Calculated properties

Compound & Space group & System & Functional & Calculated band gap [eV] \\
\hline
monoclinic AuCuF₆ & P2₁/c, monoclinic & - & HISS & 0.38 \\
TiZnBi & - & (001) film, about 14 Å thick ({001} on the underlying tetragonal axes), with As for the outermost Bi & HSE03+SOC & 0.00 \\
MgHfZn & P4/nmm & - & r2SCAN+SOC & 0.00 \\
orthorhombic Au₂LaNi & Cmcm, orthorhombic & - & BLYP & 0.00 \\